DFT results

Crystal & Space group & Method & Remark & Top optical phonon [cm-1] \\
\hline
NiPtFe₂ & I4/mmm & DFT-PBEsol & without LO-TO splitting & 262 \\